Calculated properties

Task: estimate the LAK on r2SCAN geometries result for a Ga atom (with a share of the trapped electrons; neighbours O at 1.84, 1.87 and 1.99 Å; nearest metal Ga at 2.57 Å; 1.45 Å from the defect) at an O vacancy (charge 0; the missing O was bonded to 2 Ga and 1 Zn; nearest metals Ga at 1.4 Å, Ga at 1.6 Å, Zn at 2.2 Å, Ga at 3.3 Å and In at 3.3 Å) in amorphous InGaZnO₄ with a low mass density of 5.24 g cm⁻³ (remark: such values missed their lab check; a learned potential made the glass).
Answer: quadrupole coupling C_Q of ⁷¹Ga 21.6 MHz and field-gradient asymmetry η 0.43